Simulation summary

Calculations on the etch step (*Si)(*SiH)2SiH + HBr(g) → (*SiH)2SiHBr + *SiH (HBr breaking the Si-Si back bond) on Si(110) surface with each topmost Si atom bonded to one H atom (cell area 1.25 nm²) with r2SCAN+rVV10 yield a Si-Br distance at the transition state (a bond that the reaction forms) of 2.99 Å, a Si-H distance at the transition state (a bond that the reaction forms) of 1.92 Å, a bromine–hydrogen separation in the transition state for the bond that breaks of 1.88 angstrom, a TS bond distance of the Si–Si bond cleaved in the reaction of 2.82 angstrom and a transition-state imaginary frequency ν‡ (lower limit) of 742 cm⁻¹.